DFT results

crystal & space group & system & method & remark & lattice thermal conductivity at 300 K (1e17 defects/cm³) [W/(m K)] & lattice thermal conductivity at 300 K (1e18 defects/cm³) [W/(m K)] & lattice thermal conductivity at 300 K (1e19 defects/cm³) [W/(m K)] & lattice thermal conductivity at 300 K (1e20 defects/cm³) [W/(m K)] \\
\hline
3C-silicon carbide & F-43m, No. 216 & point defect Cr$_{i}$, net charge: +1, unpaired electrons: 5, free-carrier scattering omitted & PBEsol (partly with r2SCAN force constants) + T-matrix and Boltzmann transport & the same calculation in r2SCAN missed its lab check on dopants that give free carriers; the defect's scattering is probably a little low; leaves out scattering by the defect's spin or reorientation; may not be converged in the phonon mesh & 481 & 469 & 387 & 207 \\